First-principles data

When SnAc₂Te₄Se₃ (Amm2) is calculated with r2SCAN+rVV10, the bandwidth of hyperbolic dispersion is 1.58 eV, the C* is 13, the lightness in CIE L*a*b* colour space is 73, the CIELAB a* is -1, the colour coordinate b* is 13 and the minimum plasma energy over polarizations is 0.31 eV.
We ran r2SCAN+rVV10 on Ga₂Ca₄N₃H (P4mm) and found that its bandwidth of hyperbolic dispersion is 0.91 eV, its C* is 7, its lightness in CIE L*a*b* colour space is 55, its CIELAB a* is 7, its colour coordinate b* is -1 and its minimum plasma energy over polarizations is 0.22 eV.
We ran r²SCAN on Pt₅Ba (P6/mmm) and found that its bandwidth of hyperbolic dispersion is 0.00 eV, its C* is 1, its lightness in CIE L*a*b* colour space is 83, its CIELAB a* is -1, its colour coordinate b* is -1 and its minimum plasma energy over polarizations is 4.08 eV.
We ran r²SCAN on AlAgMg (Amm2) and found that its bandwidth of hyperbolic dispersion is 0.00 eV, its C* is 1, its lightness in CIE L*a*b* colour space is 89, its CIELAB a* is 1, its colour coordinate b* is 0.00 and its minimum plasma energy over polarizations is 4.36 eV.
We ran r²SCAN on LiZrNi2 (Fm-3m) and found that its bandwidth of hyperbolic dispersion is 0.00 eV, its C* is 5, its lightness in CIE L*a*b* colour space is 73, its CIELAB a* is 1, its colour coordinate b* is -5 and its minimum plasma energy over polarizations is 5.74 eV.
We ran r²SCAN on In₂Cd (I4/mmm) and found that its bandwidth of hyperbolic dispersion is 0.00 eV, its C* is 0.00, its lightness in CIE L*a*b* colour space is 96, its CIELAB a* is 0.00, its colour coordinate b* is 0.00 and its minimum plasma energy over polarizations is 9.97 eV.
We ran r²SCAN on Rh₂Si (Pnma) and found that its bandwidth of hyperbolic dispersion is 0.00 eV, its C* is 5, its lightness in CIE L*a*b* colour space is 80, its CIELAB a* is 0.00, its colour coordinate b* is 5 and its total solar absorptance of a smooth, flat surface is 39 %.
We ran r²SCAN on Heusler YPd2Pb (Fm-3m) and found that its bandwidth of hyperbolic dispersion is 0.00 eV, its C* is 28, its lightness in CIE L*a*b* colour space is 77, its CIELAB a* is 9, its colour coordinate b* is 26 and its minimum plasma energy over polarizations is 5.07 eV.
We ran r2SCAN+rVV10 on Li11Cd7Sn2As8 (P-4m2) and found that its bandwidth of hyperbolic dispersion is 0.00 eV, its C* is 5, its lightness in CIE L*a*b* colour space is 61, its CIELAB a* is 0.00, its colour coordinate b* is -5 and its minimum plasma energy over polarizations is 0.59 eV.
When PdCaSr₃ (Pm-3m) is calculated with r²SCAN, the bandwidth of hyperbolic dispersion is 0.00 eV, the C* is 16, the lightness in CIE L*a*b* colour space is 83, the CIELAB a* is 10, the colour coordinate b* is 13 and the minimum plasma energy over polarizations is 3.03 eV.
When orthorhombic TiNiSi (Pnma) is calculated with r2SCAN+rVV10, the bandwidth of hyperbolic dispersion is 0.00 eV, the C* is 2, the lightness in CIE L*a*b* colour space is 78, the CIELAB a* is 0.00, the colour coordinate b* is 2 and the total solar absorptance of a smooth, flat surface is 44 %.
We ran r²SCAN on Al₂CuLi (P-3m1) and found that its bandwidth of hyperbolic dispersion is 0.00 eV, its C* is 9, its lightness in CIE L*a*b* colour space is 74, its CIELAB a* is -1, its colour coordinate b* is -9 and its minimum plasma energy over polarizations is 6.28 eV.
We ran r²SCAN on GaMgY (P-62m) and found that its bandwidth of hyperbolic dispersion is 0.00 eV, its C* is 4, its lightness in CIE L*a*b* colour space is 82, its CIELAB a* is -3, its colour coordinate b* is 3 and its total solar absorptance of a smooth, flat surface is 41 %.
When BiIn₂Ca (P4/mmm) is calculated with r2SCAN+rVV10, the bandwidth of hyperbolic dispersion is 0.00 eV, the C* is 4, the lightness in CIE L*a*b* colour space is 88, the CIELAB a* is 2, the colour coordinate b* is 3 and the minimum plasma energy over polarizations is 6.20 eV.
We ran r²SCAN on Sn₂Au₂K (P4/nmm) and found that its bandwidth of hyperbolic dispersion is 0.00 eV, its C* is 2, its lightness in CIE L*a*b* colour space is 83, its CIELAB a* is -2, its colour coordinate b* is 1 and its minimum plasma energy over polarizations is 3.18 eV.
When GaY (Cmcm) is calculated with r²SCAN, the bandwidth of hyperbolic dispersion is 0.00 eV, the C* is 6, the lightness in CIE L*a*b* colour space is 72, the CIELAB a* is 0.00, the colour coordinate b* is 6 and the minimum plasma energy over polarizations is 2.60 eV.